Task: estimate the r²SCAN+rVV10 result for Hf(NO3)4 adsorbed on a full inhibitor layer of acetylacetone (enol) (bound by Hacac → C5H7O2* + ½ H2; 2.5 per nm²) on bare ruthenium(0001) (1.57 nm² surface unit cell) (remark: not checked against measurements; it binds more strongly between the inhibitors; the adsorbed precursor is ionized, so this holds only at about one per cell).
Answer: molecular adsorption energy (negative if bound) -1.02 eV

Task: estimate the HSE06-D3(BJ)//r²SCAN+rVV10 result for bis(ethylcyclopentadienyl)ruthenium adsorbed on a full inhibitor layer of methanesulfonic acid (bound by MeSO3H + OH* → CH3SO3* + H2O; 3.4 per nm²) on amorphous SiO2 with 4.1 OH per nm² (1.45 nm² cell) (remark: not checked against measurements; one patch of a glass that a learned potential made; the slab has a lower form).
Answer: molecular adsorption energy (negative if bound) -0.84 eV

Task: estimate the ωB97M-V//r²SCAN+rVV10 result for (cyclopentadienyl)tris(dimethylamido)hafnium adsorbed on a full inhibitor layer of ethanethiol (bound by EtSH + OH* → C2H5S* + H2O; 3.3 per nm²) on amorphous HfO2 with 6.7 OH/nm² (1.19 nm² surface unit cell) (remark: not checked against measurements; one patch of a glass that a learned potential made).
Answer: molecular adsorption energy (negative if bound) -1.04 eV

Task: estimate the r²SCAN+rVV10 result for MoCl5 adsorbed on bare a-Al2O3 (1.11 nm² surface unit cell) (remark: one patch of a glass that a learned potential made; the adsorbed molecule has a nearly broken bond).
Answer: molecular adsorption energy (negative if bound) -2.86 eV

Q: What does rev-vdW-DF2//r²SCAN+rVV10 give for tetrakis(dimethylamido)hafnium adsorbed on a full inhibitor layer of hexafluoroacetylacetone (enol) (bound by Hhfac + NH2* → C5HO2F6* + NH3; 1.7 per nm²) on amorphous Si3N4 surface with 4.3 NH2 nm⁻² and 4.3 NH nm⁻² (1.16 nm² surface unit cell) (remark: not checked against measurements; one patch of a glass that a learned potential made; the slab has a lower form)?
A: The molecular adsorption energy (negative if bound) is -0.57 eV.

Task: estimate the r²SCAN+rVV10 result for (cyclopentadienyl)tris(dimethylamido)hafnium adsorbed on a full inhibitor layer of benzenethiol (bound by PhSH → C6H5S* + ½ H2; 5.4 per nm²) on bare copper(111) (1.48 nm² surface unit cell) (remark: not checked against measurements).
Answer: molecular adsorption energy (negative if bound) -0.65 eV

Q: What does rev-vdW-DF2//r²SCAN+rVV10 give for tricarbonyl(trimethylenemethane)ruthenium adsorbed on a full inhibitor layer of aniline (bound by aniline → C6H6N* + ½ H2; 4.5 per nm²), less one molecule per cell, on bare (100) face of TiN (1.78 nm² surface unit cell) (remark: not checked against measurements)?
A: The molecular adsorption energy (negative if bound) is -0.15 eV.

Q: What does rev-vdW-DF2//r²SCAN+rVV10 give for tetrakis(ethylmethylamido)hafnium adsorbed on bare Mo(110) (1.12 nm² cell) (remark: this method missed its lab check on desorption; crowded by its periodic images)?
A: The molecular adsorption energy (negative if bound) is -3.18 eV.

Q: What does optB88-vdW//r²SCAN+rVV10 give for MoCl5 adsorbed on a full inhibitor layer of (dimethylamino)dimethyl(octyl)silane (bound by SiMe2(nOct)(NMe2) → SiC11H26N* + CH3*; 1.3 per nm²) on bare tungsten(110) (1.48 nm² surface unit cell) (remark: not checked against measurements; the inhibitors move aside, over an unknown barrier)?
A: The molecular adsorption energy (negative if bound) is -5.34 eV.

Q: What does r²SCAN+rVV10 give for bis(acetylacetonato)dioxomolybdenum adsorbed on amorphous TiO2 with 4.1 OH/nm² (1.46 nm² surface unit cell) (remark: not checked against measurements; a lower, reacted state exists; one patch of a glass that a learned potential made)?
A: The molecular adsorption energy (negative if bound) is -1.78 eV.

Q: What does HSE06-D3(BJ)//r²SCAN+rVV10 give for tricarbonyl(trimethylenemethane)ruthenium adsorbed on a-MoO3 surface (4.1 OH nm⁻²) representing the native oxide of molybdenum (1.46 nm² surface unit cell) (remark: not checked against measurements; one patch of a glass that a learned potential made)?
A: The molecular adsorption energy (negative if bound) is -0.72 eV.